Calculated properties

Task: estimate the r2SCAN+rVV10 result for trigonal Ge3S2Se2Te2 [P3m1].
Answer: formation energy -0.10 eV/atom

Q: What does r2SCAN+SOC give for orthorhombic In2AlGaNSb3 [Pmm2]?
A: The formation energy is -0.01 eV/atom.

Task: estimate the PBEsol result for tetragonal CaLaRh2 [P4/mmm].
Answer: formation energy -0.43 eV/atom

Q: What does optB88-vdW give for orthorhombic La2Ni3PdAs4 [C222] (remark: doubtful: it includes the strain energy of another functional's geometry)?
A: The formation energy is -0.76 eV/atom.

Task: estimate the SOGGA result for trigonal BiSc3In2N6 [P3m1].
Answer: formation energy -0.84 eV/atom

Task: estimate the HSE06 result for trigonal NaSnGaF6 [P3] (remark: doubtful: it includes the strain energy of another functional's geometry).
Answer: formation energy -2.59 eV/atom

Task: estimate the PBEsol result for W4SiC2P [P-6m2].
Answer: formation energy -0.01 eV/atom

Q: What does PET-OMat-S (machine-learned potential) give for orthorhombic Sc2NiBi [Amm2]?
A: The formation energy is -0.43 eV/atom.